compound & symmetry & system & functional & remark & result \\
\hline
C12H4I4Se2S4 & P-1 & - & rVV10 & - & ΔHf 0.2 eV atom⁻¹ \\
CrPtPdNi & No. 10 & -1.6% biaxial strain in the (010) plane & DFT-PBEsol & - & calculated VBM–CBM gap 0.0 eV \\
CsKLaBiTe4 & No. 10 & - & PET-OMat-S+D3(BJ) (machine-learned potential) & without LO-TO splitting & highest optical phonon frequency at Γ 145 cm-1 \\
Al4CO4 (aluminium tetraoxycarbide) & No. 36 & - & WC & doubtful & hole conductivity effective mass (directional harmonic mean) 5.271 mₑ \\
AlB2-type hafnium diboride & - & +3% uniaxial strain along [0001] & DFT-PBEsol & - & DOS within ~0.2 eV of EF 0.100 states/eV per atom; E_strained − E_unstrained 11.25 meV per atom; σ (uniaxial, tension positive) 12.32 GPa \\
Co4Ni & No. 71 & - & DFT (r2SCAN) & - & longest Co bond length in the first coordination shell 2.502 Å \\
TiAgPtAl & No. 119 & - & DFT (r2SCAN) & - & ρ 10.04 g cm⁻³; mean nearest-neighbor separation 2.727 Å; cell parameter a 4.454 Å; lattice parameter c 6.298 Å; average distance from the Ag site to its 12 nearest neighbors 2.868 Å \\
InSeBr (indium selenobromide) & No. 11 & - & RPA@r²SCAN & - & relative total energy (P63mc phase taken as zero) 12.14 meV per atom \\
MgYCu2 & P63/mmc & - & DFT-PBEsol & - & DOS within ~0.2 eV of EF 0.744 states/eV per atom \\
CaMg2S3 & C2/m & - & DFT-PBEsol & - & hole conductivity effective mass (directional harmonic mean) 0.561 mₑ; shear modulus (VRH average) 46.46 GPa; isotropic Young's modulus in the Voigt–Reuss–Hill (VRH) scheme 114.5 GPa; Poisson's ratio (Voigt–Reuss–Hill average) 0.232; polycrystalline longitudinal elastic wave velocity vl 7.037 km s⁻¹ \\
W3Se3S2Te & No. 8 & - & rev-vdW-DF2 & - & hole conductivity effective mass (directional harmonic mean) 0.876 mₑ \\
Tl2Cu2TiSe4 & No. 12 & - & DFT (r2SCAN) & - & cell volume per atom 23 Å³/atom \\
PbSnS2 & No. 38 & - & hybrid DFT (HSE06) & - & electron band mass 0.21 mₑ \\
Hg4MgSe4Te & No. 44 & - & PET-OMat-S+D3(BJ) (machine-learned potential) & - & ΔHf -0.3 eV atom⁻¹ \\
MgTiRh4Zn2 & No. 123 & - & hybrid DFT (HSE06) & - & calculated VBM–CBM gap 0.0 eV \\
GaAl4P2As3 & R3m & - & DFT-PBEsol & - & hole conductivity effective mass (directional harmonic mean) 0.230 mₑ; shear modulus (VRH average) 42.70 GPa; isotropic Young's modulus in the Voigt–Reuss–Hill (VRH) scheme 108.2 GPa; elastic constant C11 142.6 GPa; elastic constant C12 49.19 GPa \\